[DD-PBE0 on HSE06 geometries] monoclinic hafnium oxide, C at the O position next to the Li interstitial, charge 0, spin 1/2, on the O site with 4 Hf at a mean 2.20 Å, about C1 symmetry, nucleus: Hf with 6 O at 2.03 to 2.25 Å and 1 C at 2.31 Å, 2.31 Å from the atom with the most spin (remark: the isotropic part lacks core polarization): isotropic hyperfine coupling constant of ¹⁷⁷Hf = 125 MHz, ¹⁷⁷Hf anisotropic hyperfine parameter b (A∥ = a + 2b) = 17.8 MHz
[HSE06] ordered Hf0.5Zr0.5O2 [No. 7], W at the Hf position next to an O vacancy, polar orthorhombic phase, Hf and Zr in alternate (001) planes, charge 0, spin 1, on the O site with 2 Hf and 2 Zr at a mean 2.19 Å, about C1 symmetry, nucleus: Hf with 7 O at 2.05 to 2.25 Å, 3.49 Å from the atom with the most spin (remark: hardly checked against measurements for such a metal; the isotropic part lacks core polarization): isotropic hyperfine coupling constant of ¹⁷⁷Hf = 7.27 MHz, ¹⁷⁷Hf anisotropic hyperfine parameter b (A∥ = a + 2b) = 0.40 MHz
[r2SCAN on HSE06 geometries] α-Al2O3 [R-3c], Hf on Al's site next to interstitial H, charge -1, spin 1/2, about C1 symmetry, nucleus: Hf with 1 H at 1.76 Å and 6 O at 2.07 to 2.21 Å, part of the defect and with the most spin (remark: hardly checked against measurements for such a metal; the orbital term is left out, and may be large; the isotropic part lacks core polarization): isotropic hyperfine coupling constant of ¹⁷⁷Hf = -80.9 MHz, ¹⁷⁷Hf anisotropic hyperfine parameter b (A∥ = a + 2b) = 15.4 MHz
[DD-PBE0 on HSE06 geometries] α-quartz silica [No. 154], Hf at the Si position next to the Cu interstitial, charge 0, spin 1/2, about C1 symmetry, nucleus: Hf with 4 O at 1.93 to 1.98 Å and 1 Cu at 2.61 Å, part of the defect, 2.61 Å from the atom with the most spin (remark: hardly checked against measurements for such a metal; this charge is never the stable one; the isotropic part lacks core polarization): isotropic hyperfine coupling constant of ¹⁷⁷Hf = 282 MHz, ¹⁷⁷Hf anisotropic hyperfine parameter b (A∥ = a + 2b) = 11.2 MHz
[HSE06] wurtzite aluminum nitride [No. 186], Hf at the Al position next to Sc at the Al position, charge -1, spin 1, about Cs symmetry, nucleus: Hf with 5 N at 2.05 to 2.79 Å, part of the defect and with the most spin (remark: hardly checked against measurements for such a metal; the orbital term is left out, and may be large; the isotropic part lacks core polarization): isotropic hyperfine coupling constant of ¹⁷⁷Hf = 50.1 MHz, ¹⁷⁷Hf anisotropic hyperfine parameter b (A∥ = a + 2b) = 6.06 MHz
[r2SCAN on HSE06 geometries] zircon-type hafnium silicate, Al at the Si position next to P at the Si position, charge -1, spin 1/2, about C1 symmetry, nucleus: Hf with 8 O at 2.10 to 2.27 Å, 3.49 Å from the atom with the most spin (remark: this charge is never the stable one; the isotropic part lacks core polarization): isotropic hyperfine coupling constant of ¹⁷⁷Hf = -8.54 MHz, ¹⁷⁷Hf anisotropic hyperfine parameter b (A∥ = a + 2b) = 0.34 MHz
[r2SCAN on HSE06 geometries] monoclinic zirconia [No. 14], Hf at the Zr position next to interstitial O, charge -1, spin 1/2, about C1 symmetry, nucleus: Hf with 7 O at 2.05 to 2.26 Å, part of the defect, 3.23 Å from the atom with the most spin (remark: this charge is never the stable one; the isotropic part lacks core polarization): isotropic hyperfine coupling constant of ¹⁷⁷Hf = -11.1 MHz, ¹⁷⁷Hf anisotropic hyperfine parameter b (A∥ = a + 2b) = -0.38 MHz